When the (110) surface of Ca2Ti3O8 (space group C2/m) (10.4 Å film) is calculated with GGA-PBEsol, the electron affinity is 3.13 eV. We ran HISS+SOC on ordered Sn₀.₂₅Si₀.₇₅ (1 0 0) (space group Pmmn) (slab thickness 6.0 Å, H-passivated) and found that its electron affinity is 2.99 eV. When In₃GaPSb₃ (11-20) (space group R3m) (4.4 Å thick) is calculated with HSE, the electron affinity is 3.53 eV. We ran r2SCAN+SOC on InGaNSb (1 0 0) (space group Pmn2₁) (5.7 Å thick) and found that its electron affinity is 4.29 eV. When the (010) surface of Ba2GeO2Te2 (space group P21/m) (12.8 Å film) is calculated with GGA-PBEsol, the electron affinity is 3.69 eV. When a Cr-for-Cu substitution in a sheet of copper metagermanate (CuGeO₃) (1 in every 6 substituted) is calculated with HSE (remark: doubtful), the electron affinity is 4.93 eV. When tetragonal strontium iron rhenium oxide (1 0 0) (11.0 Å thick) is calculated with HSE (remark: doubtful: this k-mesh is coarse for a metal), the electron affinity is 3.32 eV. When Si₇C (1 0 0) (space group I-42m) (7.8 Å thick) is calculated with HISS, the electron affinity is 4.74 eV.